Simulation summary

C2H5N4Cl (P21) by r2SCAN+rVV10 -> electric field gradient (EFG) V_zz at chlorine nuclei 1.87 ×10²¹ V/m², EFG asymmetry (Cl) 0.20, magnitude of the Cl quadrupole coupling constant 3.70 MHz, highest pure quadrupole resonance frequency of chlorine 1.86 MHz
CuSe2Br6 (P-1) by HSE -> magnitude of the largest Cu magnetic moment within atomic spheres 0.44 μ_B
K3US4 (P2/c) by r2SCAN+rVV10 -> E_hull 0.0 meV per atom, atomisation energy per atom 4.27 eV per atom, volumetric mass density 3.57 g/cm3, ΔE_f with SOC -1.648 eV per atom
Co2FeMnP2 (Pmc21) by r²SCAN -> electric field gradient (EFG) V_zz at manganese nuclei -1.05 ×10²¹ V/m², EFG asymmetry (Mn) 0.37, magnitude of the Mn quadrupole coupling constant 8.36 MHz, highest pure quadrupole resonance frequency of manganese 2.44 MHz, electric field gradient (EFG) V_zz at iron nuclei -0.92 ×10²¹ V/m², EFG asymmetry (Fe) 0.86
ReRb2Br4F2 (C2/m) by r2SCAN+rVV10 -> total magnetic moment per atom 0.0 Bohr magnetons per atom
Ca3GeTe4 (Pmn21) by r2SCAN+rVV10 -> energy separation between the two highest valence bands 0.00 eV
PbSrNa2F6 (R3) by r²SCAN -> theoretical minimum direct band gap 5.28 eV, bandgap calculated with spin–orbit coupling (SOC) 4.89 eV
URbI6 (C2/m) by r2SCAN+rVV10 -> density-of-states mass of conduction electrons 7.9 m₀, effective DOS N_c (T = 300 K) 5.6e+20 per cm³, ΔE to next CB (same spin) 0.00 eV, hole effective mass m_h* 1.0 m₀, m_dh* 1.2 m₀, valence-band effective DOS at 300 K 3.2e+19 per cm³
GaCsGeO4 (P63) by r²SCAN -> electron effective mass 0.40 m₀
AlZn4La2Si3 (P-4m2) by r²SCAN -> unscreened Drude ħω_p 4.05 eV, minimum unscreened plasma energy over polarizations 3.13 eV, lowest-energy plasmon 14.14 eV, percentage of solar radiation absorbed by an opaque slab 41 %, light transmittance τ_v of a 10 nm layer 18 %, width of the photon-energy range with hyperbolic dispersion 0.00 eV
IrBa4O6 (R-3c) by r²SCAN -> Ba 5p orbital occupancy per atom 5.8, normalized first moment of the occupied Ba 5p projected density of states about the VBM -12.24 eV, Ir 5d orbital occupancy per atom 6.8, normalized first moment of the occupied Ir 5d projected density of states about the VBM -3.31 eV, O 2p orbital occupancy per atom 5.1, normalized first moment of the occupied O 2p projected density of states about the VBM -3.01 eV
C11H20N2O3 (P1) by HSE -> theoretical minimum direct band gap 6.45 eV, bandgap calculated with spin–orbit coupling (SOC) 6.37 eV